{"formula": "periclase (magnesium oxide)", "case": "Sb replacing Mg, q = +1", "xc": "r2SCAN + T-matrix", "remark": "not checked against measurements; the defect's scattering is probably a little low; a charged defect's resonance can depend on the cell's size", "ν_res, lowest resonant scattering frequency of phonons, sharp or broad, from phase shifts [THz]": 4.3}
{"formula": "amorphous GaZnO_x (Ga/Zn = 1/1)", "case": "Ga atom (bonded to 4 O at 1.82 to 1.90 Å) (the higher in coupling of 2 such), quenched structure 7, no defects", "xc": "r2SCAN with semicore states", "remark": "such values missed their lab check; a learned potential made the glass", "⁷¹Ga NMR quadrupolar coupling parameter C_Q [MHz]": 25.1}
{"formula": "Si on Ga's site with added H near the interface of Si3N4 on the polar faces of GaN", "case": "5.9 Å deep in GaN, interface 1, Ga-face (0001) GaN/Si3N4", "xc": "HISS", "remark": "one site in one model; a metastable level in HSE06; the passivant doesn't stay bonded at the defect; the same calculation in HSE06 missed its lab check", "Et − Ev (+2/+1), GaN [eV]": 3.26, "Et − Ev (+1/0), GaN [eV]": 2.51}
{"formula": "[Hg(C2HO4)(H2O)5]⁺(aq) ⇌ [Hg(C2O4)(H2O)3](aq) + 2 H2O + H⁺(aq)", "case": "ligand, in any protonation state: oxalate", "xc": "LC-ωPBE-D3(BJ)/SMD//B3LYP-D4 with no outer waters and a literature proton hydration energy", "remark": "the same calculation in ωB97M-V/SMD missed its lab check; the method's mean absolute error on like measurements is 4.1 log units", "pK_a at 25 °C": -1.5}
{"formula": "SiHCl3 adsorbed on Si-terminated C54-TiSi2(111) precovered with 8.8 Br per nm²", "case": "1.36 nm² cell", "xc": "rev-vdW-DF2", "remark": "this method missed its lab check on clean surfaces; the surface itself rearranges; the layer has a lower arrangement that the search missed; the search may have missed a lower arrangement of the layer; may include a further rebuilding of the surface; the layer is metastable", "binding energy to the surface (negative if bound) [eV]": -0.37}
{"formula": "otherwise clean Ge(001)-2×1", "case": "reaction SiH3* → SiH2* + H* (decomposition of an adsorbed fragment; the group's H moves to a surface Ge atom that is three or more bonds from its site, and its Si atom bonds to a surface Ge atom that is two bonds from its site) at the two atoms of one dimer (Ge-SiH3 and Sn-H), 2.56 nm² cell", "xc": "r2SCAN+rVV10", "remark": "a bare dimer is flat rather than buckled in some state", "zero-point correction to ΔE_rxn [eV]": -0.01}
{"formula": "reaction [Ru(C2H3O2)(H2O)5]⁺(aq) ⇌ [Ru(C2H3O2)(OH)(H2O)4](aq) + H⁺(aq)", "case": "ligand, in any protonation state: acetate", "xc": "r2SCAN-D4/SMD//B3LYP-D4 with no outer waters and a literature proton hydration energy", "remark": "the same calculation in ωB97M-V/SMD missed its lab check; the method's mean absolute error on like measurements is 4.0 log units", "pK_a at 25 °C": 10.8}
{"formula": "CH3 on O-precovered Mo(110) (10.7 O/nm²)", "case": "A = 1.12 nm²", "xc": "r2SCAN+rVV10//rev-vdW-DF2", "remark": "the same calculation in rev-vdW-DF2 missed its lab check on clean surfaces; the layer has a lower arrangement that the search missed", "binding energy to the surface (negative if bound) [eV]": -2.34}
{"formula": "amorphous GaZnO_x (Ga/Zn = 1/2)", "case": "Zn atom (bonded to 4 O; 2.23 Å from the defect) at interstitial H (charge -1; as a hydroxyl; nearest metals Zn at 2.2 Å, Zn at 2.4 Å, Zn at 2.5 Å, Zn at 2.6 Å and Zn at 2.7 Å)", "xc": "DFT-r2SCAN", "remark": "not checked against measurements; a learned potential made the glass; metals trap two of the electrons, and in HSE06 such forms are almost never as stable as charge +1; includes a lasting rearrangement of the glass; without the cell's charged background, about 0.2 eV higher per unit of positive charge; with the core hole its sign may differ", "initial-state ΔBE(Zn 1s) vs. the Zn mean in the defect-free film [eV]": 0.07, "initial-state contribution to the Zn 1s binding energy shift, referenced to the same atom with no defect present [eV]": 0.05}
{"formula": "amorphous Si3N4 with 4.3 F and 4.3 NH per nm²", "case": "surface Si atom (bonded to 4 N, and to N of the adsorbate; 1.5 Å below the adsorbate-free surface's top heavy atom) beside intact adsorbed HNMe2, coverage 0.86 per nm²", "xc": "r2SCAN ΔSCF on r2SCAN+rVV10 geometries", "remark": "its lab check passed, but had no case like this; one small patch, and a learned potential made the glass; the surface is metastable, as it has a lower form", "Si 2p3/2 core-level binding energy (CLBE, from the surface's pre-adsorption vacuum level, aligned to one measured peak) [eV]": 107.05, "EB(Si 2p3/2) − EB(substrate Si 2p3/2) [eV]": 0.04, "Si 2p3/2 core-level shift excluding final-state screening, relative to the same line of the substrate [eV]": 0.06, "Si 2p3/2 core-level shift from the substrate line (final-state part only) [eV]": -0.02}
{"formula": "a-In–Ga–Zn–O with cation ratio In:Ga:Zn = 1:2:1", "case": "hydroxyl's H at interstitial H (charge -1; with two electrons trapped on metals)", "xc": "HSE06 on r2SCAN geometries", "remark": "such values missed their lab check, which had only other elements; a learned potential made the glass; some sites may ionize in a larger cell; most sites include a lasting rearrangement of the glass; most sites are probably less stable than at charge +1", "²H nuclear quadrupole coupling constant C_Q (mean absolute value, 33 sites) [MHz]": 0.254, "²H C_Q magnitude (min. of 33 sites) [MHz]": 0.151, "²H nuclear quadrupole coupling constant C_Q (absolute value, maximum over 33 sites) [MHz]": 0.304, "²H C_Q magnitude std. dev. (1σ, 33 sites) [MHz]": 0.046, "size of the quadrupole coupling C_Q of ²H, mean over the 4 sites where its O is bonded to 2 Ga [MHz]": 0.279, "arithmetic mean of the ²H C_Q magnitudes at the 5 sites where the O carrying the H is bound to 1 Ga and 1 Zn [MHz]": 0.266}
{"formula": "a single Ni adatom on bare ZrN(100)", "xc": "r2SCAN+rVV10", "remark": "this method missed its lab check on metal adatoms; the program warned about an electronic state", "energy change on adsorbing an isolated atom on the surface (negative if bound) [eV]": -3.320}
{"formula": "pristine GaN (10-10) facet", "case": "F atom (bonded to Mo; F-Mo 1.85 Å) of intact adsorbed MoF6, surface coverage 1.01 nm⁻²", "xc": "HSE06 ΔSCF on r2SCAN+rVV10 geometries", "remark": "its lab check passed, but had no case like this; less sure, as electrons probably drifted into a level that the hole pulls down", "F 1s core-level binding energy (CLBE, from the surface's pre-adsorption vacuum level, aligned to one measured peak) [eV]": 689.20}
{"formula": "oxygen vacancy (V_O) in the vicinity of the HfO2/Ge(001) interface", "case": "0.4 Å into the amorphous HfO2 from interface 1, the upper (001) face of Ge against HfO2, at a site bonded to 2 Ge + 1 Hf, Fermi level at the VBM of Ge, against O2 molecules", "xc": "HISS", "remark": "one site in one model; not checked against measurements", "formation energy of the defect with charge q = 0 [eV]": 3.20, "formation energy of the defect with charge q = -2 [eV]": 5.54}
{"formula": "[Mn(C2O4)(H2O)4]⁺ in aqueous solution", "case": "octahedral, quintet, ligand bound by 2 carboxyl O; ligand, in any protonation state: oxalate", "xc": "B3LYP-D4/C-PCM with 12 explicit outer waters", "avg. d(Mn–O_carboxyl) [Å]": 1.923, "mean Mn–O(H2O) bond length [Å]": 2.098, "number of hydrogen bonds donated to outer-sphere water molecules": 7, "number of H-bonds accepted from outer-shell waters": 2}
{"formula": "gaseous AsO(OH)", "case": "name: hydroxooxoarsenic", "xc": "binary-encounter-Bethe (BEB) theory on G0W0 levels//ωB97X-D3(BJ)", "remark": "not checked against measurements", "total electron impact ionisation cross-section at 12 eV [Å²]": 0.0891, "total electron impact ionisation cross-section at 15 eV [Å²]": 0.753, "total electron impact ionisation cross-section at 20 eV [Å²]": 2.18, "total electron impact ionisation cross-section at 30 eV [Å²]": 4.34, "total electron impact ionisation cross-section at 50 eV [Å²]": 6.31, "total electron impact ionisation cross-section at 70 eV [Å²]": 6.88}